With LAK on r2SCAN geometries, we obtain for an O atom (bonded to 2 In and 2 Ga at 1.98 to 2.22 Å) in non-crystalline InGaZnO4 (defect-free, quenched sample 4) (remark: such values missed their lab check; a learned potential made the glass; the sign means little, as η is near 1) a ¹⁷O quadrupole coupling constant (C_Q) of -1.21 MHz.
Calculations on interstitial C in zinc-blende SiGe (F-43m) (an ordered alloy, charge +1, spin 1/2, about C2v symmetry, nucleus: Si with 4 Ge at 2.38 to 2.40 Å, 6.94 Å from the atom with the most spin, mean of 4 alike) with DD-PBE0 on HSE06 geometries (remark: sensitive to the k-mesh; the isotropic part lacks core polarization) yield a ²⁹Si isotropic hyperfine coupling constant of -3.88 MHz and an axial spin-dipolar term b of the ²⁹Si A-tensor (A∥ = a_iso + 2b) of -0.05 MHz.
Calculations on perovskite SrTiO3:Zr (1 Zr_Ti per 8 f.u.) (stress-free, space group R3, pseudocubic axes a ≤ b ≤ c, single domain at 0 K and fixed strain) with PBEsol (remark: the same calculation in r2SCAN+rVV10 missed its lab check; the cell is polar, so this may be a frozen ferroelectric's response; omits the quantum motion that keeps real SrTiO3 non-polar) yield a lowest principal static dielectric constant of 69.2, a median eigenvalue of the static permittivity tensor ε_s of 96.8 and a static dielectric constant ε_s (largest principal component) of 96.8.
With HSE06, we obtain for Hf0.5Zr0.5O2:Sn (polar orthorhombic, Pca2_1) with Sn on 6.25% of cation sites and 3.12% of O sites vacant, the vacancies uncompensated (stress-free, one quasi-random Hf15Zr15Sn2O62 cell, single domain, axis 1 the long one and 3 along the polarization as counted from fluorite) (remark: not checked against measurements) a piezo coefficient d33 of -1.0 pm/V, a piezo coefficient d31 of -4.9 pm/V, a piezo coefficient d32 of -2.7 pm/V, a piezo coefficient d15 of -5.5 pm/V, a piezo coefficient d24 of 6.4 pm/V and a d33,f (clamped film, along c) of -3.01 pm/V.